Calculated properties

| Compound | Symmetry | System | Method | Result |
|---|---|---|---|---|
| BaAgO2 | P4/mmm | - | PBEsol | volume 16.3 Å³ per atom |
| Cs3ClI2 | P-3m1 | - | LDA (VWN) | calculated band gap 3.54 eV |
| YAgCuSi2 | I-4m2 | - | PBEsol | elastic constant C33 214.7 GPa; elastic constant C44 83.40 GPa; Drude plasma energy (mean over directions) 4.479 eV; Drude plasma energy (in the basal plane) 4.642 eV; Drude plasma energy (along c) 4.133 eV; resistivity times mean free path, ρλ (mean over directions) 19.98 10⁻¹⁶ Ω m² |
| AgCl₆Ta | R3̄ | (0001) plane strained biaxially by -0.75% | PET-OMAD-S+D3(BJ) (machine-learned potential) | lowest optical phonon at the zone centre (negative if imaginary) 56.86 cm⁻¹ |